DFT results

At the r²SCAN and r²SCAN+rVV10 level, SrMg2Sb2 (P-3m1, No. 164) shows an electronic contribution to the dielectric constant of 8.48, an ionic permittivity of 5.12, an optical refractive index of 2.91, a n_max − n_min of 0.011, a below-gap reflectance of 0.239 and an electronic polarisability of 25.6 Å³ per formula unit.
At the r²SCAN level, Li3GaSiO5 (Pna2_1, No. 33) shows a total (electronic + ionic) dielectric constant of 6.